Simulation summary

Crystal; System; Theory; Remark; Result
Ir(100) deposited on HfSe₂(0001); -; r²SCAN+rVV10; this method failed a lab check: work of separation; work of separation 1.41 J/m²
Ta₂N(101̄0) deposited on Bi₄Si₃O₁₂(100); -; r²SCAN+rVV10; -; "shortest distance across 1.91 Å; interface dipole -0.60 eV"
La₂Sn₂O₇(100) covered by Pt(100); -; r²SCAN+rVV10 with HSE06 band edges; this method failed a lab check: a barrier's change between two metals on one substrate; "electron barrier 3.07 eV; hole barrier 1.37 eV"
interstitial Cl at the AlAs/GaAs(001) interface; 1.56×10¹⁴ per cm²; hybrid DFT (HSE06); -; shift of the band offsets (AlAs less GaAs) 0.07 eV
HfC(001) with a TiN(001) overlayer; -; r²SCAN+rVV10; -; "work of separation 1.44 J/m²; work of adhesion (at most twice the metal's surface energy) 1.44 J/m²; contact angle 101 degrees; spacing 2.51 Å"
TaSi₂/Si(110), with Sc segregation; -; r²SCAN with HSE06 band edges; this method failed its lab check; "electron barrier 0.34 eV; hole barrier 0.78 eV"
Gd₃NbO₇(100) deposited on ZrCoBi(110); -; r²SCAN+rVV10 with HSE06 band edges; 4f levels left out; "valence offset (film less substrate) -2.86 eV; conduction offset (film less substrate) 0.10 eV"
Si₀.₅Ge₀.₅/Si(111) heterojunction with Te on an interfacial Ge or Si site; 0.65×10¹⁴ per cm²; DFT (r2SCAN); the alloy is an ordered stand-in; "segregation energy (from the interior of Si) 0.03 eV; segregation energy (from the interior of Si0.5Ge0.5) -0.02 eV"
Cr3Ru on amorphous Al2O3; -; r²SCAN with HSE06 band edges; "a learned potential made the glass; doubtful"; hole barrier 4.227 eV
Mg/InAs(001); -; r²SCAN with HSE06 band edges; "this method failed a lab check: a barrier's change between two contacts on one III–V crystal; this method failed a lab check: a barrier's change between two nitrides or other such compounds on Si or Ge"; "electron barrier -0.72 eV; hole barrier 0.97 eV"
In₀.₆₈₇₅Ga₀.₃₁₂₅As₀.₀₆₂₅P₀.₉₃₇₅/InP interface, (110) orientation, at the in-plane lattice constant of InP; -; HSE06+SOC; -; "electron barrier from the first layer into the second 0.059 eV; hole barrier from the first layer into the second 0.139 eV; computed first layer's gap 1.187 eV; computed second layer's gap 1.384 eV"
ZrMo₂/GaN(0001̄); -; DFT (r2SCAN); -; interface energy -0.68 J/m²